{"formula": "α-cristobalite SiO2(101) surface with a coverage of 4.9 F/nm²", "case": "etch step (*O)SiF3 + HF(g) → *OH + SiF4(g) (HF breaking the last Si-O back bond; once the site has reacted with 2 HF), 1.63 nm² surface cell", "xc": "r2SCAN+rVV10", "highest occupied level of the slab (after the step, with any gaseous product gone, relative to vacuum) [eV]": -9.11, "lowest unoccupied level of the slab (after the step, with any gaseous product gone, relative to vacuum) [eV]": -2.33, "change in the cell's outward dipole (after the step, with any gaseous product gone, from the surface before the step) [e Å]": -0.04}